Formula	Symmetry	Method	Result
ordered K0.5Li0.5N3	P2/c	a learned potential, which relaxed it where DFT didn't	V (MLIP-relaxed) 14.19 Å3/atom; formation energy after relaxation with a machine-learned potential only 0.012 eV atom⁻¹; energy above hull after MLIP-only relaxation 110 meV per atom
Ni2Si	P6422	a learned potential, which relaxed it where DFT didn't	V (MLIP-relaxed) 10.71 Å3/atom; formation energy after relaxation with a machine-learned potential only -0.405 eV atom⁻¹; energy above hull after MLIP-only relaxation 146 meV per atom
ZrTi4N4	I4/m	the learned potential PET-MAD, at its own relaxed structure and not DFT's	V (MLIP-relaxed) 11.06 Å3/atom; formation energy after relaxation with a machine-learned potential only -1.820 eV atom⁻¹; energy above hull after MLIP-only relaxation 40 meV per atom
tin(II) chloride	Amm2	a learned potential, which relaxed it where DFT didn't	V (MLIP-relaxed) 25.26 Å3/atom
K3TaSe4	Pnma	the learned potential PET-MAD, at its own relaxed structure and not DFT's	V (MLIP-relaxed) 32.81 Å3/atom; formation energy after relaxation with a machine-learned potential only -1.361 eV atom⁻¹; energy above hull after MLIP-only relaxation -174 meV per atom
Cs2Pd3TlSe2	P-3m1	the learned potential PET-MAD, at its own relaxed structure and not DFT's	V (MLIP-relaxed) 32.18 Å3/atom; formation energy after relaxation with a machine-learned potential only -0.668 eV atom⁻¹; energy above hull after MLIP-only relaxation 98 meV per atom
Zn3Mn2F12	P312	a learned potential, which relaxed it where DFT didn't	V (MLIP-relaxed) 11.57 Å3/atom; formation energy after relaxation with a machine-learned potential only -2.590 eV atom⁻¹; energy above hull after MLIP-only relaxation 90 meV per atom
CuWO2F4	Amm2	a learned potential, which relaxed it where DFT didn't	V (MLIP-relaxed) 15.69 Å3/atom; formation energy after relaxation with a machine-learned potential only -2.143 eV atom⁻¹; energy above hull after MLIP-only relaxation 92 meV per atom
Na4Be2B2O7	C2	a learned potential, which relaxed it where DFT didn't	V (MLIP-relaxed) 9.85 Å3/atom; formation energy after relaxation with a machine-learned potential only -2.530 eV atom⁻¹; energy above hull after MLIP-only relaxation 39 meV per atom
Rb4BaAs2	Pnma	a learned potential, which relaxed it where DFT didn't	V (MLIP-relaxed) 42.80 Å3/atom; formation energy after relaxation with a machine-learned potential only -0.490 eV atom⁻¹; energy above hull after MLIP-only relaxation 105 meV per atom
Cu2MnS2	P-4m2	a learned potential, which relaxed it where DFT didn't	V (MLIP-relaxed) 16.96 Å3/atom; formation energy after relaxation with a machine-learned potential only -0.502 eV atom⁻¹; energy above hull after MLIP-only relaxation 91 meV per atom
Mn2IrGaB	P4/mmm	a learned potential, which relaxed it where DFT didn't	V (MLIP-relaxed) 12.94 Å3/atom; formation energy after relaxation with a machine-learned potential only -0.129 eV atom⁻¹; energy above hull after MLIP-only relaxation 284 meV per atom
Mg5Ni2Co3O9	P4/mmm	a learned potential, which relaxed it where DFT didn't	V (MLIP-relaxed) 9.31 Å3/atom; formation energy after relaxation with a machine-learned potential only -2.111 eV atom⁻¹; energy above hull after MLIP-only relaxation 66 meV per atom
LiAlS2	Ibam	a learned potential, which relaxed it where DFT didn't	V (MLIP-relaxed) 19.25 Å3/atom; formation energy after relaxation with a machine-learned potential only -1.412 eV atom⁻¹; energy above hull after MLIP-only relaxation 121 meV per atom
BaBe4O5	P-1	the learned potential PET-MAD, at its own relaxed structure and not DFT's	V (MLIP-relaxed) 11.11 Å3/atom; formation energy after relaxation with a machine-learned potential only -2.862 eV atom⁻¹; energy above hull after MLIP-only relaxation 101 meV per atom
CaO2H2	Pmn21	the learned potential PET-MAD, at its own relaxed structure and not DFT's	V (MLIP-relaxed) 10.39 Å3/atom; formation energy after relaxation with a machine-learned potential only -1.981 eV atom⁻¹; energy above hull after MLIP-only relaxation 41 meV per atom
LiMgRu2P2	P4mm	the learned potential PET-MAD, at its own relaxed structure and not DFT's	V (MLIP-relaxed) 15.46 Å3/atom; formation energy after relaxation with a machine-learned potential only -0.735 eV atom⁻¹; energy above hull after MLIP-only relaxation -12 meV per atom
K2Bi4O9	Cm	the learned potential PET-MAD, at its own relaxed structure and not DFT's	V (MLIP-relaxed) 15.87 Å3/atom; formation energy after relaxation with a machine-learned potential only -1.256 eV atom⁻¹; energy above hull after MLIP-only relaxation 35 meV per atom
NaEu2SbO6	R3	a learned potential, which relaxed it where DFT didn't	V (MLIP-relaxed) 13.63 Å3/atom; formation energy after relaxation with a machine-learned potential only -2.648 eV atom⁻¹; energy above hull after MLIP-only relaxation 88 meV per atom
GdScTa2B6	P21/m	the learned potential PET-OMATPES, at its own relaxed structure and not DFT's	V (MLIP-relaxed) 11.11 Å3/atom; formation energy after relaxation with a machine-learned potential only -0.713 eV atom⁻¹; energy above hull after MLIP-only relaxation 68 meV per atom
Cs3LaSb2	Ibam	a learned potential, which relaxed it where DFT didn't	V (MLIP-relaxed) 51.37 Å3/atom; formation energy after relaxation with a machine-learned potential only -0.743 eV atom⁻¹; energy above hull after MLIP-only relaxation 59 meV per atom
ThOsSe	F-43m	the learned potential PET-MAD, at its own relaxed structure and not DFT's	V (MLIP-relaxed) 23.55 Å3/atom; formation energy after relaxation with a machine-learned potential only -0.332 eV atom⁻¹; energy above hull after MLIP-only relaxation 938 meV per atom
Li5Pd6In5	Pmmm	the learned potential PET-MAD, at its own relaxed structure and not DFT's	V (MLIP-relaxed) 16.39 Å3/atom; formation energy after relaxation with a machine-learned potential only -0.540 eV atom⁻¹; energy above hull after MLIP-only relaxation 47 meV per atom
BaCdSb	C2/m	a learned potential, which relaxed it where DFT didn't	V (MLIP-relaxed) 31.33 Å3/atom; formation energy after relaxation with a machine-learned potential only -0.841 eV atom⁻¹; energy above hull after MLIP-only relaxation 21 meV per atom